First-principles data

DFT (PBEsol) gives the Pd_{Ti}-V_{Ti} associate in hcp Ti (in the lowest form on its migration path) (remark: a rival form or path lies close; this method missed its lab check) a P_min, lowest principal value of the elastic dipole tensor P_ij (P > 0 for expansion) of -10.5 eV, a median of the three elastic dipole tensor eigenvalues (positive when the crystal tends to expand) of -8.6 eV and a highest principal component of the elastic dipole tensor, P_max (positive for expansion of the host) of -5.2 eV.
r2SCAN meta-GGA predicts that the Al_{Si}-F_{O} associate in quartz (SiO2) (space group P3221) (in its lowest form at each charge) (remark: the pair may not be bound; not checked against measurements) has an algebraically smallest eigenvalue of P_ij, the elastic dipole tensor, in the -2 charge state with E_F at the valence-band edge (positive if the crystal expands) of -2.2 eV, a middle principal elastic dipole moment at charge -2, Fermi level at VBM (sign convention: positive expands the crystal) of 3.5 eV and a largest principal value of the elastic dipole tensor in charge state -2 with the Fermi level at the VBM (positive for lattice expansion) of 5.9 eV.